DFT results

| Formula | Space group | Case | Method | Calculated widest band gap in the vicinity of the Fermi level [eV] | Calculated energy separation between the highest filled and lowest empty states [eV] |
|---|---|---|---|---|---|
| Cd<sub>2</sub>Sn<sub>4</sub>Zn<sub>2</sub>O<sub>7</sub>N | Cm, No. 8 | mid pair | HSE06+D3(BJ) | 1.132 | 1.132 |